First-principles data

1. α-cristobalite SiO2(101) with 4.9 single silanols per nm², reaction O-WF5* + H2S → O-WF4(SH)* + HF (co-reactant's ligand exchange; following O-H* + WF6 → O-WF5* + HF; the grafted W is bonded to one O of the surface), 1.63 nm² cell: HSE06-D3(BJ)//r²SCAN+rVV10 (remark: not checked against measurements) E(pre-reaction complex) − E(surface) − E(gas-phase reactant) -0.43 eV, ΔE from infinitely separated reactants to infinitely separated products 0.53 eV, ΔE_rxn (separated reactants → separated products, best site found) 0.42 eV, net energy change for adsorption plus surface reaction, starting from separated reactants and excluding product desorption 0.10 eV, ΔE for desorption of the volatile product 0.44 eV